Crystal	Symmetry	Case	Method	Remark	Result
clean Si-Co-Si trilayer-terminated CoSi2(111)	-	surface Co atom (bonded to 7 Si, and to O of the adsorbate; 0.5 Å below the adsorbate-free surface's top heavy atom) beside intact adsorbed OH, θ = 0.91 nm⁻²	r2SCAN+rVV10	-	shortest Co–Si bond length 2.29 Å; d_max(Co–Si) 2.38 Å; cobalt–oxygen bond distance to the adsorbate 2.13 Å
Si₂N dangling-bond center near the Si(001)–Si2N2O interface after H addition	-	at a depth of 0.4 Å in amorphous Si2N2O from interface 1	HSE06	one site in one model	net spin polarization N↑ − N↓ in charge state 0 0.00 μB
InGaZnO4 in the amorphous state	-	O atom (bonded to 2 In and 2 Zn; 3.91 Å from the defect) at interstitial H (charge +1; as a hydroxyl; nearest metals In at 2.4 Å, In at 2.7 Å, Zn at 2.8 Å, Ga at 2.8 Å and In at 2.9 Å)	HSE06 on r2SCAN geometries	such values missed their lab check; a learned potential made the glass	¹⁷O QCC (C_Q) 1.49 MHz
AlCl2* on W(110)	-	-	rev-vdW-DF2	a pose with a barely broken bond is lower; some starts fell apart, so it may be short-lived	shortest Al-W distance (adsorbate Al, surface W) 2.55 Å; shortest Cl-W distance (adsorbate Cl, surface W) 2.62 Å; maximum Al-Cl bond length within the adsorbate 2.29 Å
hafnium oxide (HfO2)	Pca2_1	oxygen vacancy defect, charge +1, spin 1/2, on the O site with 3 Hf at a mean 2.10 Å, about C1 symmetry, nucleus: O with 4 Hf at 2.09 to 2.34 Å, 4.49 Å from the atom with the most spin	HSE06	the electron may be partly the host's own	¹⁷O isotropic hyperfine coupling constant -13.3 MHz; anisotropic part b of the ¹⁷O hyperfine interaction (A∥ = a_iso + 2b) -4.06 MHz; local spin population from Voronoi analysis 0.065 electrons; s contribution to the site's PAW-sphere spin magnetisation 0.002 electrons; l = 1 component of the spin population in the atom's PAW sphere 0.016 electrons
clean (0001) facet of Ru	-	reaction OctSH → C8H17S* + H* (by C-H scission; OctSH = 1-octanethiol), 1.57 nm² supercell	rev-vdW-DF2//r2SCAN+rVV10	r2SCAN+rVV10 missed its lab check on barriers	transition-state energy relative to the separated reactants -1.53 eV
free-standing α-PbO2-type (Pbcn) TiO2(110) slab with 2 cation layers	-	4.5 x 5.5 x 4.9 Å reference cell for hkl, uncovered surfaces	r2SCAN+rVV10	not checked against measurements; the k-mesh can miss a band edge	electron affinity measured from the bulk EC to the mean of the two surface vacuum levels 4.22 eV
amorphous In-Ga-Zn oxide (In:Ga:Zn = 5:1:6)	-	In atom (with a share of the trapped electrons; neighbours O at 2.10, 2.11, 2.23 and 2.25 Å; nearest metal In at 2.88 Å; 2.35 Å from the defect) at an O vacancy holding one H (charge -1; as H on metal; the missing O was bonded to 3 In; nearest metals In at 1.9 Å, In at 2.2 Å, In at 2.4 Å, In at 2.5 Å and Ga at 3.6 Å)	r²SCAN	such values missed their lab check, which had only other elements; a learned potential made the glass; it may ionize in a larger cell; metals trap two of the electrons, and in HSE06 such forms are almost never as stable as charge +1; includes a lasting rearrangement of the glass	¹¹⁵In quadrupolar coupling constant C_Q 265 MHz; asymmetry ηQ of the quadrupole coupling tensor 0.43
formation of the CHF2⁺/CF3⁻ ion pair in electron collisions with free C2HF5 molecules	-	parent molecule: pentafluoroethane	CCSD(T)//ωB97X-D3(BJ)	not checked against measurements	0 K thermochemical threshold energy 11.03 eV
bulk YF3	Pnma	etch reaction YF3(s) + 2 NH3(g) → YF3(NH3)2(g)	ωB97M-V//r2SCAN+rVV10	only r2SCAN+rVV10 has a lab check's verdict	overall reaction energy, normalized per atom removed 2.43 eV
the reaction O2* → 2 O* on Ir(111) precovered with 3.1 acac per nm²	-	1.61 nm² cell, acac: acetylacetonate	rev-vdW-DF2	the layer has a lower arrangement that the search missed; the barrier may be far too high, as the path may not begin at the reactant's lowest pose; counts from the reactant's rearranged layer; the top may be too high, as its layer is in a higher form than the reactant's; the search may have missed a lower arrangement of the layer	length of the breaking O-O bond at the TS 1.61 Å; modulus of the imaginary harmonic frequency of the transition structure on a rigid slab 367 1/cm; Q_ads^TS (Bader, net) -0.99 e; zero-point energy correction to the forward activation energy -0.04 eV
amorphous SiO2 with 4.1 OH per nm²	-	reaction Ru(tmm)(CO)3 → Ru(tmm)(CO)2* + CO (Ru(tmm)(CO)3 = tricarbonyl(trimethylenemethane)ruthenium) at a full inhibitor layer of trimethoxy(phenyl)silane (bound by SiPh(OMe)3 + H* → SiC8H11O2* + CH4O; 2.1 per nm²), 1.45 nm² cell	r2SCAN+rVV10	one patch of a glass that a learned potential made; the slab has a lower form	Ru–O distance between the reacting atoms in the transition state 2.71 Å; Ru–C distance between the reacting atoms in the transition state 2.94 Å